Simulation summary

bare β-Si3N4(0001), reaction SiH(NMe2)3 → SiH(NMe2)2* + NMe2* (dissociative adsorption), periodic cell with a 1.50 nm² cross section
functional: HSE06-D3(BJ)//r²SCAN+rVV10
remark: r2SCAN+rVV10 missed its lab check on barriers; a higher saddle may lie on the way
reaction barrier with respect to the adsorbed initial state: 1.38 eV
energy of the transition state with respect to the infinitely separated reactants: -2.92 eV
backward energy barrier: 0.04 eV

Si(100)-(2×1), with one NH2 and one H on each dimer, and every NH2 on the same side of the row, reaction N-H* + AlCl3 → N-AlCl2* + HCl (first ligand exchange), 1.18 nm² cell
functional: HSE06-D3(BJ)//r²SCAN+rVV10
remark: r2SCAN+rVV10 missed its lab check on barriers; the saddle may be that of another motion
reaction barrier with respect to the adsorbed initial state: 0.94 eV
energy of the transition state with respect to the infinitely separated reactants: -1.27 eV
reverse activation energy from an intermediate: 0.37 eV
largest energy rise from any state to any later state along the reaction coordinate, including product desorption: 1.32 eV